Calculated properties

Within harmonic transition-state theory on optB88-vdW//rev-vdW-DF2, the reaction Mo(CH2CHCH2)Cp(CO)2* → Mo(CH2CCH2)Cp(CO)2* + H* on Mo(321) (remark: the same calculation in rev-vdW-DF2 missed its lab check on barriers; the barrier may be too low, as DFT didn't follow the whole path; the barrier may be far too high, as the path may not begin at the reactant's lowest pose) is found to have a 200 °C forward rate constant, log10(k/s⁻¹) of 7.2, a 300 °C forward rate constant, log10(k/s⁻¹) of 8.2, a 400 °C forward rate constant, log10(k/s⁻¹) of 9.0, a log10 of the backward rate constant in site⁻¹ s⁻¹ at 300 °C and unit coverages of 2.7 and a base-10 logarithm of the reactive sticking coefficient at 300 °C of 0.0.

the reaction RuO3(OH)* → RuO4* + H* on Ru(0001) was studied in harmonic transition-state theory on r2SCAN+rVV10//rev-vdW-DF2 (remark: the same calculation in rev-vdW-DF2 missed its lab check on barriers), where its 200 °C forward rate constant, log10(k/s⁻¹) equals 3.9, its 300 °C forward rate constant, log10(k/s⁻¹) equals 5.5, its 400 °C forward rate constant, log10(k/s⁻¹) equals 6.7 and its log10 of the backward rate constant in site⁻¹ s⁻¹ at 300 °C and unit coverages equals 4.9.

the reaction CH3OH* → CH2OH* + H* on Rh(111) precovered with 7.0 Cl per nm² (1.01 nm² cell) was studied in harmonic transition-state theory on optB88-vdW//rev-vdW-DF2 (remark: the same calculation in rev-vdW-DF2 missed its lab check on clean surfaces' barriers), where its 200 °C forward rate constant, log10(k/s⁻¹) equals 2.8, its 300 °C forward rate constant, log10(k/s⁻¹) equals 4.5, its 400 °C forward rate constant, log10(k/s⁻¹) equals 5.7, its log10 of the backward rate constant in site⁻¹ s⁻¹ at 300 °C and unit coverages equals 9.0 and its log10 γ (reaction probability per gas-phase collision with the surface, no blocking by the layer, 300 °C) equals -8.5.

Within harmonic transition-state theory on r2SCAN+rVV10//rev-vdW-DF2, the reaction Ir(MeCp)* → Ir* + (MeCp)* on Ir(111) (remark: the same calculation in rev-vdW-DF2 missed its lab check on barriers; DFT didn't follow the whole path) is found to have a 200 °C forward rate constant, log10(k/s⁻¹) of -2.3, a 300 °C forward rate constant, log10(k/s⁻¹) of -0.1, a 400 °C forward rate constant, log10(k/s⁻¹) of 1.5 and a log10 of the backward rate constant in site⁻¹ s⁻¹ at 300 °C and unit coverages of 7.5.